DFT results

formula; symmetry; system; functional; remark; electron effective mass [electron masses]
YB₃O₆; Ibam, No. 72; -; r2SCAN+SOC; -; 0.98
Mg₄Te₃Se; P4̄3m, No. 215; -; r2SCAN meta-GGA; -; 0.23
Al₃As₂Sb; I4̄m2, No. 119; uniaxial [001] strain of +0.75%; r2SCAN meta-GGA; doubtful; 0.33
Al2PAs; R3m; +1.5% uniaxial strain along [0001]; PBE+D3(BJ); -; 0.33
WSe3; P-421m; -; r2SCAN meta-GGA; -; 2.42
MgGeN₂; P3m1, No. 156; -; DFT-LDA; -; 0.15
Ti₂Sc₂O₇; C2/m, No. 12; biaxially strained by -0.75% in the (010) plane; DFT (PBEsol); doubtful; 2.79
W₂SSe₃; P3m1, No. 156; uniaxial [11̄00] strain of -0.5%; GFN1-xTB (tight binding); doubtful; 0.60
Ga₂PAs; P3m1, No. 156; -; DFT-LDA; -; 0.17
Ga2AlBN4; Pm; -; rSCAN; -; 0.35
ZnMgSi₂O₆; Cm, No. 8; uniaxial ε_[010] = +2%, ε_⊥ = 0; optB88-vdW; -; 0.39
Sn₂SeTe; Pmn2₁, No. 31; -; DFT-LDA; doubtful; 0.23